First-principles data

| crystal | functional | remark | result |
|---|---|---|---|
| single Cu adatom on Ti(0001) with both in-plane lattice constants reduced by 1.5% | DFT (PBEsol) | the program warned about an electronic state | shortest distance to an Ti atom at the most stable adsorption site 2.51 Å; perpendicular height over the clean surface's highest atom, in the most favorable site 1.79 Å; absolute value of the Hirshfeld-projected spin moment on the adatom, most stable site 0.02 μB |
| Cl/TiN(100) (single adatom, bare surface) | r2SCAN+rVV10 | the program warned about an electronic state | shortest distance to an Ti atom at the most stable adsorption site 2.34 Å; perpendicular height over the clean surface's highest atom, in the most favorable site 2.42 Å; Bader partial charge at the energetically preferred site -0.70 e; absolute value of the Hirshfeld-projected spin moment on the adatom, most stable site 0.00 μB |